Computed values

| Compound | Case | Theory | Remark | E_a from the adsorbed reactant [eV] |
|---|---|---|---|---|
| surface step AlH(acac)* → AlH* + acac* on the Ru(0001) surface | acac: acetylacetonate | rev-vdW-DF2 | this method missed its lab check | 1.30 |